{"formula": "Mo(CO)4* → Mo(CO)3* + CO* on Mo(321)", "xc": "harmonic transition-state theory on r2SCAN+rVV10//rev-vdW-DF2", "remark": "the same calculation in rev-vdW-DF2 missed its lab check on barriers", "log10 of the forward rate coefficient in s⁻¹ at 200 °C": 7.1, "log10 of the forward rate coefficient in s⁻¹ at 300 °C": 8.0, "log10 of the forward rate coefficient in s⁻¹ at 400 °C": 8.6, "log10 of the reverse rate constant in s⁻¹ at 300 °C, per site at unit coverages": 2.4}
{"formula": "elementary step SiBrI* → SiBr* + I* over the silicon-terminated (021) facet of C49-phase TiSi2 (axis convention a < c < b)", "xc": "harmonic transition-state theory on rev-vdW-DF2", "remark": "this method missed its lab check on barriers; the saddle has no imaginary mode on a rigid slab", "log10 of the forward rate coefficient in s⁻¹ at 200 °C": 12.1, "log10 of the forward rate coefficient in s⁻¹ at 300 °C": 12.1, "log10 of the forward rate coefficient in s⁻¹ at 400 °C": 12.1, "log10 of the reverse rate constant in s⁻¹ at 300 °C, per site at unit coverages": 4.7}